{"formula": "gas-phase ion-pair formation e⁻ + Sn(acac) → Sn⁺ + acac⁻ + e⁻", "case": "acac: acetylacetonato", "xc": "r2SCAN-D4//ωB97X-D3(BJ)", "remark": "not checked against measurements", "minimum energy thermochemically required for the reaction at 0 K [eV]": 8.16}
{"formula": "PF3⁻ formation via Pd atom loss upon electron attachment to gas-phase Pd(PF3)", "xc": "ωB97M-V//ωB97X-D3(BJ)", "remark": "not checked against measurements; unsure, as CCSD(T) disagrees", "minimum energy thermochemically required for the reaction at 0 K [eV]": 2.06}
{"formula": "the gas-phase dissociative electron attachment e⁻ + GeMe(OH)2 → Ge(OH)2⁻ + CH3", "xc": "ωB97M-V//ωB97X-D3(BJ)", "remark": "not checked against measurements", "minimum energy thermochemically required for the reaction at 0 K [eV]": 0.90}
{"formula": "the gas-phase dissociative electron attachment e⁻ + Mo(CO)2(PMe3) → Mo(CO)(PMe3)⁻ + CO", "xc": "ωB97M-V//ωB97X-D3(BJ)", "remark": "not checked against measurements; far from the other functionals; a ground state's spin is unsure; spin-contaminated", "minimum energy thermochemically required for the reaction at 0 K [eV]": 1.84}
{"formula": "gas-phase dissociative ionization e⁻ + SiH3(hfac) → SiH2(hfac) + H⁺ + 2 e⁻", "case": "hfac: hexafluoroacetylacetonato", "xc": "ωB97M-V//ωB97X-D3(BJ)", "remark": "not checked against measurements", "minimum energy thermochemically required for the reaction at 0 K [eV]": 15.14}
{"formula": "the gas-phase ion-pair formation e⁻ + Ru(CO)4(CNMe) → Ru(CO)4⁺ + CNMe⁻ (as loosely held pieces) + e⁻", "case": "CNMe: methyl isocyanide", "xc": "ωB97M-V//ωB97X-D3(BJ)", "remark": "not checked against measurements; far from the other functionals", "minimum energy thermochemically required for the reaction at 0 K [eV]": 8.93}
{"formula": "gas-phase dissociative ionization e⁻ + SbMe2(NCO) → SbMe2⁺ + NCO + 2 e⁻", "xc": "PBE0-D3(BJ)//ωB97X-D3(BJ)", "remark": "not checked against measurements", "minimum energy thermochemically required for the reaction at 0 K [eV]": 11.00}
{"formula": "the gas-phase dissociative electron attachment e⁻ + MoOFCl → MoOF⁻ + Cl", "xc": "B2GP-PLYP-D3(BJ)//ωB97X-D3(BJ)", "remark": "not checked against measurements", "minimum energy thermochemically required for the reaction at 0 K [eV]": 3.08}
{"formula": "the gas-phase dissociative electron attachment e⁻ + InMe2(acac) → InMe(acac)⁻ + CH3", "case": "acac: acetylacetonato", "xc": "ωB97M-V//ωB97X-D3(BJ)", "remark": "not checked against measurements", "minimum energy thermochemically required for the reaction at 0 K [eV]": 1.30}
{"formula": "gas-phase dissociative ionization e⁻ + SnF4(OMe2) → SnF4⁺ + Me2O + 2 e⁻", "xc": "PBE0-D3(BJ)//ωB97X-D3(BJ)", "remark": "not checked against measurements", "minimum energy thermochemically required for the reaction at 0 K [eV]": 14.67}
{"formula": "the gas-phase dissociative electron attachment e⁻ + WH5 → WH4 + H⁻", "xc": "B2GP-PLYP-D3(BJ)//ωB97X-D3(BJ)", "remark": "not checked against measurements", "minimum energy thermochemically required for the reaction at 0 K [eV]": 1.78}
{"formula": "gas-phase dissociative ionization e⁻ + pyrimidine → C4H3N2 (SMILES [c]1cncnc1) + H⁺ + 2 e⁻", "xc": "CCSD(T)//ωB97X-D3(BJ)", "minimum energy thermochemically required for the reaction at 0 K [eV]": 18.47}
{"formula": "gas-phase dissociative ionization e⁻ + TeMe(SH) → Te(SH) + CH3⁺ + 2 e⁻", "xc": "PBE0-D3(BJ)//ωB97X-D3(BJ)", "remark": "not checked against measurements", "minimum energy thermochemically required for the reaction at 0 K [eV]": 12.14}
{"formula": "the gas-phase ion-pair formation e⁻ + Ti(SiH3)(OMe)3 → Ti(SiH3)(OMe)2⁺ (rearranged) + OCH3⁻ + e⁻", "xc": "B2GP-PLYP-D3(BJ)//ωB97X-D3(BJ)", "remark": "not checked against measurements; a ground state's spin is unsure", "minimum energy thermochemically required for the reaction at 0 K [eV]": 9.70}
{"formula": "gas-phase ion-pair formation e⁻ + BuPO3H2 → nBu⁺ (rearranged) + PO(OH)2⁻ + e⁻", "case": "parent molecule: butylphosphonic acid", "xc": "B2GP-PLYP-D3(BJ)//ωB97X-D3(BJ)", "remark": "not checked against measurements", "minimum energy thermochemically required for the reaction at 0 K [eV]": 8.56}
{"formula": "gas-phase reaction e + W(OH) → OH⁺ + W + 2e", "xc": "r2SCAN-D4//ωB97X-D3(BJ)", "remark": "not checked against measurements; includes a large, rough spin-orbit shift; a ground state's spin is unsure", "minimum energy thermochemically required for the reaction at 0 K [eV]": 17.02}
{"formula": "gas-phase ion-pair formation e⁻ + ZnCl(Me-amd) → Zn(Me-amd)⁺ + Cl⁻ + e⁻", "case": "Me-amd: N,N'-dimethylacetamidinato", "xc": "ωB97M-V//ωB97X-D3(BJ)", "remark": "not checked against measurements", "minimum energy thermochemically required for the reaction at 0 K [eV]": 7.64}
{"formula": "the gas-phase dissociative electron attachment e⁻ + Mo(NtBu)2Cl2 → Mo(NtBu)2Cl⁻ + Cl", "xc": "r2SCAN-D4//ωB97X-D3(BJ)", "remark": "not checked against measurements", "minimum energy thermochemically required for the reaction at 0 K [eV]": 2.88}
{"formula": "the gas-phase dissociative ionization e⁻ + ZnH(OtBu) → ZnH + OtBu⁺ (rearranged) + 2 e⁻", "xc": "B2GP-PLYP-D3(BJ)//ωB97X-D3(BJ)", "remark": "not checked against measurements", "minimum energy thermochemically required for the reaction at 0 K [eV]": 9.72}
{"formula": "the gas-phase ion-pair formation e⁻ + GeF3Cl → GeF2Cl⁺ + F⁻ + e⁻", "xc": "CCSD(T)//ωB97X-D3(BJ)", "remark": "not checked against measurements", "minimum energy thermochemically required for the reaction at 0 K [eV]": 11.37}
{"formula": "reaction IrF3(OH)(g) + e⁻ → IrF2(OH)⁺(g) + F⁻(g) + e⁻", "xc": "r2SCAN-D4//ωB97X-D3(BJ)", "remark": "not checked against measurements", "minimum energy thermochemically required for the reaction at 0 K [eV]": 10.41}
{"formula": "the gas-phase dissociative ionization e⁻ + MoO(NMe2) → MoO + NMe2⁺ + 2 e⁻", "xc": "r2SCAN-D4//ωB97X-D3(BJ)", "remark": "not checked against measurements; a ground state's spin is unsure; the ion is taken intact, though it has a lower isomer", "minimum energy thermochemically required for the reaction at 0 K [eV]": 12.11}
{"formula": "the gas-phase dissociative ionization e⁻ + RuCpEt(CO) → RuCpEt + CO⁺ + 2 e⁻", "xc": "PBE0-D3(BJ)//ωB97X-D3(BJ)", "remark": "not checked against measurements", "minimum energy thermochemically required for the reaction at 0 K [eV]": 16.36}
{"formula": "gas-phase reaction e + AgS → Ag⁺ + S + 2e", "xc": "B2GP-PLYP-D3(BJ)//ωB97X-D3(BJ)", "remark": "not checked against measurements", "minimum energy thermochemically required for the reaction at 0 K [eV]": 9.77}
{"formula": "gas-phase ion-pair formation e⁻ + Hf(NH2)2(NMe2) → Hf(NH2)(NMe2)⁺ + NH2⁻ + e⁻", "xc": "B2GP-PLYP-D3(BJ)//ωB97X-D3(BJ)", "remark": "not checked against measurements", "minimum energy thermochemically required for the reaction at 0 K [eV]": 9.61}
{"formula": "ionizing collision of an electron with a free AsF2Br molecule producing AsFBr + F⁺ + 2e", "xc": "r2SCAN-D4//ωB97X-D3(BJ)", "remark": "not checked against measurements", "minimum energy thermochemically required for the reaction at 0 K [eV]": 22.20}
{"formula": "reaction POI2(g) + e⁻ → PI2⁺(g) + O(g) + 2e⁻", "xc": "PBE0-D3(BJ)//ωB97X-D3(BJ)", "remark": "not checked against measurements", "minimum energy thermochemically required for the reaction at 0 K [eV]": 12.96}
{"formula": "ionizing collision of an electron with a free SiO(OH) molecule producing Si(OH) + O⁺ + 2e", "xc": "r2SCAN-D4//ωB97X-D3(BJ)", "remark": "not checked against measurements", "minimum energy thermochemically required for the reaction at 0 K [eV]": 19.60}
{"formula": "gas-phase ion-pair formation e⁻ + Si(nPr)Cl → Si(nPr)⁺ + Cl⁻ + e⁻", "xc": "B2GP-PLYP-D3(BJ)//ωB97X-D3(BJ)", "remark": "not checked against measurements", "minimum energy thermochemically required for the reaction at 0 K [eV]": 7.62}
{"formula": "gas-phase dissociative ionization e⁻ + SnCl3(OtBu) → SnCl3⁺ + OtBu + 2 e⁻", "xc": "ωB97M-V//ωB97X-D3(BJ)", "remark": "not checked against measurements", "minimum energy thermochemically required for the reaction at 0 K [eV]": 11.86}
{"formula": "reaction ZrHF3(g) + e⁻ → ZrF3⁺(g) + H(g) + 2e⁻", "xc": "r2SCAN-D4//ωB97X-D3(BJ)", "remark": "not checked against measurements", "minimum energy thermochemically required for the reaction at 0 K [eV]": 10.90}
{"formula": "gas-phase ion-pair formation e⁻ + SiMe(NEt2) → SiMe⁻ + NEt2⁺ (rearranged) + e⁻", "xc": "B2GP-PLYP-D3(BJ)//ωB97X-D3(BJ)", "remark": "not checked against measurements", "minimum energy thermochemically required for the reaction at 0 K [eV]": 8.30}